Calculated properties

Compound, Space group, System, Functional, Remark, Result
Nb1 Pt1 S8 Sn2, "P2/m, no. 10", -, vdW-DF2, -, density of states within about 0.4 eV of the Fermi level 0.253 states/eV per atom
Ag1 Au4 La2 Sn3, "P-4m2, no. 115", -, PBEsol+U, -, computed band gap 0.00 eV
Al3 Ir8 Mg4 Si1, "Pm-3m, no. 221", -, SevenNet-l3i5 (machine-learned potential), -, bulk modulus 183 GPa
L12 FePd3, -, P = 7.5 GPa, r2SCAN-L, doubtful, mean Fermi velocity 2.993 10⁵ m/s
epsilon-TeI4, -, "under biaxial strain of +2.4% in the (001) plane, other dimensions fixed", HSE06+D3, -, mean distance to the nearest neighbour 2.851 Å; shortest distance from Te to its first shell of neighbours 2.751 Å; longest distance from Te to its first shell of neighbours 2.758 Å
C10H10Br2N2, "P-1, no. 2", P = 2 GPa, LDA, -, mean electron mass 2.00 electron masses
As1 Ga4 In3 P6, "Cm, no. 8", -, PBEsol, -, hole mass (harmonic mean over directions) 0.154 m_e
As5 Ga5 In2 Sb2, "R3m, no. 160", P = 2 GPa, PBEsol, -, computed band gap 0.00 eV
Ta3Co2Cu3, P-62m, -, r2SCAN, -, density of states within about 0.2 eV of the Fermi level 0.573 states/eV per atom
Bi1 Lu1 O4, "P2_1/c, no. 14", -0.5% strain applied along the [001] axis, PET-MAD-S 1.6 (machine-learned potential), -, "energy relative to the unstrained cell 0.192 meV/atom; uniaxial stress, positive in tension -0.959 GPa"
Ge4 Pd3 Sr2 Zn1, "P-4m2, no. 115", +1% strain applied along the [001] axis, r2SCAN, -, "density of states within about 0.2 eV of the Fermi level 0.430 states/eV per atom; energy relative to the unstrained cell 0.526 meV/atom; uniaxial stress, positive in tension 0.669 GPa"
O1-NiO2, "P-3m1, no. 164", -1.5% strain applied along the [0001] axis, PBEsol+DMFT, -, largest lasting moment of a d shell in the paramagnet 0.039 μB; largest instantaneous moment of a d shell 1.191 μB
A15 Nb3Sn, "Pm-3n, no. 223", +2.4% strain applied along the [001] axis, r2SCAN, -, "density of states within about 0.2 eV of the Fermi level 1.132 states/eV per atom; energy relative to the unstrained cell 1.021 meV/atom; uniaxial stress, positive in tension 2.941 GPa"
Hf2 Ni1 Sb1 Ti4, "Pm, no. 6", -0.8% biaxial strain parallel to (100), r2SCAN, -, "density of states within about 0.2 eV of the Fermi level 0.879 states/eV per atom; energy relative to the unstrained cell 1.783 meV/atom; mean in-plane stress, positive in tension -2.092 GPa"
Cr1 N1 Nb1, "P4/nmm, no. 129", "+1% uniaxial deformation along [110], cell otherwise fixed", MACE-MPA-0 (machine-learned potential), -, "energy relative to the unstrained cell 1.889 meV/atom; uniaxial stress, positive in tension 5.248 GPa"
Bi1 K2 O6 Ru1, "Fm-3m, no. 225", using the K2NbRuO6 cell parameters, r2SCAN, -, density of states within about 0.2 eV of the Fermi level 0.208 states/eV per atom; spin polarisation near the Fermi level 87.90 %; shear modulus (Hill average) 116.2 GPa; Young's modulus (Hill average) 290.8 GPa; elastic constant C11 451.2 GPa; elastic constant C12 66.78 GPa
Ti2MoS4Se2, P3m1, -, vdW-DF-cx, -, computed band gap 0.00 eV
Cl2 Ge1 La2, "R-3m, no. 166", +2.4% biaxial strain parallel to (0001), HSE06+D3, -, lattice constant a 4.461 Å; lattice constant c 27.90 Å; density 4.365 g/cm³; mean distance to the nearest neighbour 2.998 Å; shortest distance from La to its first shell of neighbours 2.978 Å; longest distance from La to its first shell of neighbours 3.078 Å
Au2 In1 La1 O4, "C2/m, no. 12", -, GW (G0W0 from r2SCAN), -, computed band gap 2.73 eV
Ca2 In1 O6 W1, "Fm-3m, no. 225", -, LDA (VWN), "doubtful: the average over energy may be far from the value at the Fermi level itself, and can even change the other way", density of states within about 0.2 eV of the Fermi level 0.707 states/eV per atom
ordered InTa0.5Nb0.5O4, "P2, no. 3", -1.2% biaxial strain parallel to (010), PBEsol, -, lattice constant a 4.787 Å; lattice constant b 5.878 Å; lattice constant c 5.097 Å; density 7.313 g/cm³; mean distance to the nearest neighbour 1.955 Å; shortest distance from Ta to its first shell of neighbours 1.899 Å
Hg4 Mg2 Pb1 Se7, "R3m, no. 160", P = 4 GPa, HSE06, -, volume 27.8 Å³ per atom
Ru2 Ta1 Zr1, "P4/mmm, no. 123", -, r2SCAN+D3(BJ)-ATM, -, density of states within about 0.2 eV of the Fermi level 0.748 states/eV per atom; mean Fermi velocity 3.739 10⁵ m/s
S2 Se6 Sn3 V1, "P3m1, no. 156", -, r2SCAN+rVV10, -, volume 24.2 Å³ per atom